formula & system & method & remark & result \\
\hline
am-InGaZnO₄ & Zn atom (bonded to 4 O; to 5 O without the defect; 2.86 Å from the defect) at interstitial H (charge -1; as H on metal; nearest metals Ga at 1.6 Å, Zn at 1.8 Å, Zn at 2.9 Å, Ga at 3.1 Å and Zn at 3.5 Å) & LAK on r2SCAN geometries & such values missed their lab check; a learned potential made the glass; usually not the lowest form at this charge; includes a lasting rearrangement of the glass & ⁶⁷Zn NQCC (C_Q) -16.2 MHz \\
amorphous In-Zn oxide (In:Zn = 1:5) & Zn atom (bonded to 5 O at 1.93 to 2.34 Å), defect-free, quenched sample 2 & r2SCAN with semicore states & such values missed their lab check; a learned potential made the glass & ⁶⁷Zn NQCC (C_Q) -20.0 MHz \\
amorphous oxide with a metal composition of In:Ga:Zn = 3:1:1 & Zn atom (bonded to 5 O at 1.94 to 2.32 Å), undefected host, quenched structure no. 3 & LAK on r2SCAN geometries & such values missed their lab check; a learned potential made the glass & ⁶⁷Zn NQCC (C_Q) -11.0 MHz \\
amorphous In-Zn-O with In:Zn = 1:1 & Zn atom (bonded to 5 O; to 4 O without the defect; 2.73 Å from the defect) at interstitial H (charge -1; as a hydroxyl; nearest metals Zn at 2.4 Å, Zn at 2.6 Å, Zn at 2.7 Å, Zn at 2.7 Å and Zn at 2.9 Å) & r²SCAN & such values missed their lab check; a learned potential made the glass; it may ionize in a larger cell; metals trap two of the electrons, and in HSE06 such forms are almost never as stable as charge +1; includes a lasting rearrangement of the glass & ⁶⁷Zn NQCC (C_Q) 16.6 MHz; EFG tensor asymmetry 0.81 \\